Relaxed structures from a DFT study of the gas-phase abstraction VOCl3 + CH3 → VOCl2 + CH3Cl

They can include metastable forms and fragments. Learned potentials proposed many of the starting structures.

The products' complex (1 C, 3 Cl, 3 H, 1 O and 1 V atoms, doublet), relaxed in ωB97X-D3(BJ):
9
pbc="F F F"
V 0.895 1.346 -0.404
Cl -0.927 0.383 0.841
Cl 0.762 3.345 0.504
Cl 2.455 -0.094 0.21
O 0.36 1.174 -1.846
C -0.89 -1.31 0.253
H 0.094 -1.721 0.504
H -1.701 -1.839 0.768
H -1.048 -1.284 -0.83
